Computed values

[r2SCAN+rVV10] rhombohedral GeInTe in R-3m, no. 166: density ρ = 5.61 g/cc, E_compound − E_competing phases = 38 meV atom⁻¹, cohesive energy = 3.32 eV per atom, density of states at the Fermi level = 0.01 per eV per atom
[r2SCAN+rVV10] monoclinic zinc arsenide (ZnAs2) in P21/c, no. 14: density ρ = 5.19 g/cc, E_compound − E_competing phases = -73 meV atom⁻¹, cohesive energy = 2.80 eV per atom [measured: density = 5.08 g/cm³]
[r2SCAN+rVV10] YInO3 in P63/mmc: density ρ = 5.96 g/cc, E_compound − E_competing phases = 28 meV atom⁻¹, cohesive energy = 6.00 eV per atom
[r2SCAN+rVV10] tetragonal cadmium phosphide (CdP2) in I4122, no. 98: density ρ = 4.38 g/cc, cohesive energy = 2.97 eV per atom [measured: CdP2 (α, Pna21): density = 4.18 g/cm³ (single crystal, X-ray)]